EtCpH adsorbed on Ir(100), EtCpH: 1-ethylcyclopentadiene by rev-vdW-DF2 -> ZPE change on adsorption -0.01 eV, q_ads (Bader) -0.17 e, work function shift on adsorption at 1 adsorbate per 1.19 nm² -0.86 eV, highest-frequency harmonic mode of the adsorbate 3012 1/cm
bare Rh(111), ordered monolayer of the carboxylic acid C12H22O2 (R-COOH → RCOO* + ½ H2, R = undec-10-enyl), 4.02 molecules per nm², 1 per cell by optB88-vdW on rev-vdW-DF2 geometries (remark: not checked against measurements) -> monolayer formation energy per molecule from the uncoated substrate and the vapor (negative values favorable) -2.09 eV
HCl/Ge(100) at a coverage of 3.1 HCl per nm² (starting from the clean p(2×2) buckled-dimer surface), recoil ejection of H from the surface, kick along the outward normal to the H atom, which has 1 H-Ge bond to the surface and lies 0.52 Å below the highest atom, 1.28 nm² cell at 0 K, one trajectory after a recoil of 3.32 eV by r²SCAN molecular dynamics -> maximum restoring force F_max on H 2.78 eV/Å, height gained by the hydrogen atom at the force maximum 0.53 angstrom, polar ejection angle θ as the H clears the surface 28 deg, lateral kinetic energy of the H atom as it clears the surface 0.05 eV, slab KE as H clears the surface 0.03 eV, Δr_max of the slab atoms as the ejected H comes clear 0.03 angstrom
parallel bilayer of GaSe-type AlS on HfS2 in AbC AbbA stacking, sites lettered from the bottom, anions in capitals, strained to a common lattice by rev-vdW-DF2 (remark: not checked against measurements) -> valence band edge Ev relative to the vacuum above the top surface -6.284 eV, vacuum-aligned CBM (top-side vacuum reference) -5.308 eV
W-for-Co substitution at the Si-terminated CoSi2(111) ∥ 2L graphene CSL interface, one solute atom per 1.10 nm², matched at 3:7 surface cells, rotated by 10.9°, graphene strained by 0.1% and 0.1% by rev-vdW-DF2 (remark: not checked against measurements; an idealized interface, with no sites tried inside the graphene) -> segregation energy from its most stable form, off the lattice sites beside an empty Co site, in bulk CoSi2 (negative if bound) (most stable site) -0.63 eV
gaseous GeMe3(CF3), name: trimethyl(trifluoromethyl)germane by binary-encounter-Bethe (BEB) theory on Hartree-Fock orbitals with an ωB97M-V threshold (remark: not checked against measurements; its ionization threshold is unsure) -> Maxwellian electron-impact ionization rate coefficient at Te = 2 eV 1.5e-16 m³/s, Maxwellian electron-impact ionization rate coefficient at Te = 3 eV 1.6e-15 m³/s, Maxwellian electron-impact ionization rate coefficient at Te = 5 eV 1.3e-14 m³/s
gallium(III) nitride (GaN) (P6_3mc), PKA on the Ga sublattice, wurtzite structure, bonded to 4 N, 192-atom cell at 0 K, kicked along [-0.73 1 -0.27 -0.28], 43° from pointing at a bonded neighbour, on a line that passes 1.0 Å from the N atom 3.6 Å ahead, one trajectory after a recoil of 61.6 eV by r²SCAN molecular dynamics -> recoil atom displacement after 5.17 fs 0.67 angstrom, recoil atom displacement after 7.8 fs 0.99 angstrom, recoil atom displacement after 11.43 fs 1.42 angstrom, recoil atom displacement after 17.21 fs 2.06 angstrom, recoil atom displacement after 25.97 fs 2.80 angstrom, recoil atom displacement after 38.97 fs 3.49 angstrom
silicon (Si), Li_i–Au_Si pair, charge 0, spin 1, about C3v symmetry, nucleus: Si with 4 Si at 2.33 to 2.36 Å, 3.8 Å from the atom with the most spin, mean of 3 alike by HSE06 (remark: the ground state is unsure; the isotropic part lacks core polarization) -> ²⁹Si A-tensor principal component of least magnitude -5.95 MHz, intermediate-magnitude principal value of the ²⁹Si hyperfine tensor -5.98 MHz, largest-magnitude principal component of A(²⁹Si) -11.1 MHz
In_i point defect near the interface of a-HfO2 on a-InGaZn4O7, 1.6 Å into the amorphous InGaZn4O7 from interface 1, bonded to 5 O at charge +3, Fermi level at the VBM of amorphous InGaZn4O7, against tetragonal In by r2SCAN (remark: one site in one model; includes a wider rearrangement of the stack; not converged with the cell's size; not checked against measurements) -> E_form(q = +3) -4.59 eV
atomistic model 3 of SiO2 on the (001) surface of silicon, O atom (bonded to 2 Si at 1.62 to 1.63 Å with an angle of 143°; 4.3 Å from the defect's centre; 0.6 Å into the amorphous SiO2 from the interface) at a Si vacancy with added 2 H (charge 0; 3.4 Å into the Si from the interface) in a stack by HSE06 ΔSCF (remark: atoms' shifts narrowly missed their lab check; one small model of the interface) -> O 1s CLS vs. mean BE inside defect-free a-SiO2 -0.87 eV
aqueous reaction CH3C(O)OOH + Si(OH)3(Si(OH)3) → CH3COOH + Si(OH)3(OSi(OH)3), undissociated molecules at 1 mol/L in pure water, no explicit solvent by ωB97M-V/C-PCM//B3LYP-D4 (remark: checked against only a few measurements) -> G(products) − G(reactants) at 25 °C -592.9 kJ/mol
reaction Cu(Me-amd)* → Cu* + Me-amd* on Al-terminated θ-CuAl2(001) precovered with 2.2 Me-amd per nm², 1.83 nm² cell, Me-amd: N,N'-dimethylacetamidinate by RPBE//rev-vdW-DF2 (remark: the surface itself rearranges; it may split as it lands; the layer has a lower arrangement that the search missed; the saddle has no imaginary mode on a rigid slab; the top lies below the separated reactants or products) -> forward activation barrier from the adsorbed reactant -0.09 eV